Simulation summary

Compound	Space group	System	Theory	Remark	Result
In-Ga-O in the amorphous phase (In:Ga at. ratio 3:1)	-	O atom (bonded to 4 In; 3.41 Å from the defect) at an O vacancy (charge 0; the missing O was bonded to 3 In; nearest metals In at 1.7 Å, In at 2.0 Å, In at 2.1 Å, In at 3.7 Å and In at 3.7 Å)	HSE06 on r²SCAN geometries	such values missed their lab check; a learned potential made the glass; the structure isn't a minimum in HSE06; it may ionize in a larger cell	¹⁷O C_Q -1.17 MHz
pyridine adsorbed on α-quartz SiO2(0001) with 9.7 geminal silanols per nm²	-	molecularly adsorbed at 0.70 per nm²	r²SCAN+rVV10	this method missed its lab check	binding energy to the surface (negative if bound) -0.68 eV
elementary step cyclo[CH(SiI3)CHCHCHCH]* → cyclo[CH(SiI2)CHCHCHCH]* + I* on the Ni/Si-terminated NiSi(111) surface	-	-	rev-vdW-DF2	this method missed its lab check	E_a from the adsorbed reactant 0.34 eV; E_a,app (from the gas-phase reactant) -1.79 eV
antipolar Pbca-Hf0.5Zr0.5O2 with 3.12% of the host cations replaced by titanium	-	cell and ions relaxed to zero stress, single Zr16Hf15TiO64 SQS cell	r²SCAN+rVV10	-	mean Bader net atomic charge on titanium 2.36 e; mean Bader net atomic charge on hafnium 2.73 e; mean Bader net atomic charge on zirconium 2.69 e; mean Bader net atomic charge on oxygen -1.35 e
carbon-depositing step CCHCHC(C)CC* → CCHCHC(C)C* + C* on the (211) face of iridium	-	-	optB88-vdW//rev-vdW-DF2	the same calculation in rev-vdW-DF2 missed its lab check	E_a from the adsorbed reactant 1.90 eV
CH3C* dissociation into CH3* and C* on the Al/Co-terminated CoAl(110) surface	-	-	rev-vdW-DF2	this method missed its lab check	E_a from the adsorbed reactant 1.62 eV
In4AsP3	P-43m	interstitial N, an ordered alloy	r²SCAN+rVV10	this charge state isn't settled	distance between N and its nearest neighbor P in the +1 charge state 1.61 Å
LaRhGe3	I4mm	DFT-r2SCAN optimised crystal structure	r2SCAN meta-GGA	-	average Fermi velocity 6.51 ×10⁵ m/s
hafnon (hafnium orthosilicate)	-	point defect Zn_Si	HSE06 hybrid DFT	this charge state isn't settled	distance between Zn and its nearest neighbor O in the 0 charge state 1.80 Å; displacement of Zn from the lattice site in charge state 0 0.06 Å; distance between Zn and its nearest neighbor O in the -1 charge state 1.82 Å; displacement of Zn from the lattice site in charge state -1 0.00 Å; distance between Zn and its nearest neighbor O in the -2 charge state 1.85 Å; displacement of Zn from the lattice site in charge state -2 0.00 Å
gaseous AlHF2	-	name: difluorohydridoaluminium	ωB97X-D3(BJ)	-	aluminum–hydrogen distance 1.557 Å; center–ligand internuclear distance R(Al–F) 1.645 Å; angle F-Al-F 118 degrees; F-Al-H bond angle 121 degrees
the gas-phase dissociative ionization e⁻ + AsCl2(NEt2) → AsCl2 + NEt2⁺ (rearranged) + 2 e⁻	-	-	ωB97M-V//ωB97X-D3(BJ)	not checked against measurements	thermochemical threshold at 0 K 7.61 eV
TiSi2 (titanium disilicide)	Cmcm	point defect Ti_Si, 4-fold Wyckoff position with m2m site symmetry, lowest form of this kind found	r²SCAN + dilute-defect thermodynamics with r²SCAN vibrations	not checked against measurements	log10 of the equilibrium defect concentration per lattice site at 400 °C in the stoichiometric crystal -16.1; lg c_d at thermal equilibrium, 400 °C, +0.2 at.% Si off stoichiometry, c_d per lattice site -22.6; lg c_d at thermal equilibrium, 400 °C, +0.2 at.% Ti off stoichiometry, c_d per lattice site -3.5
single adatom of C on a one-layer-thick MoS2 sheet	-	-	rev-vdW-DF2	the same calculation in r2SCAN+rVV10 missed its lab check on barriers; the adatom is metastable, as it's lower once it enters or rearranges the surface; it may sink or react before it hops; assumes that the spin changes freely along the path	lowest hopping diffusion barrier 0.719 eV
Cu atom inserted into amorphous Pd80Si20	-	relaxation started from the biggest holes in the network, averaged over sites	PBEsol on r²SCAN geometries	the same calculation in r2SCAN missed its lab check; a learned potential made the glass; some hops end in hardly any well; single hops understate the barrier to diffusion	min E_m (single hop) 0.97 eV
substitutional N at the O site in low-density amorphous InGaZnO4 (ρ = 4.75 g/cm³)	-	where the host O atom was bonded to Ga at 1.84 and 2.02 Å, to In at 2.25 Å and to Zn at 2.35 Å	HSE06 (relaxed in HSE06)	a learned potential made the glass; not checked against measurements, and a related check on crystals missed; the RPA puts such levels lower in energy; one site in one model	E_c − ε(+/-) 0.95 eV
loss of Cl⁻ from AgCl(PH3) on gas-phase electron attachment to leave neutral Ag(PH3)	-	-	CCSD(T)//ωB97X-D3(BJ)	not checked against measurements	thermochemical threshold at 0 K 0.79 eV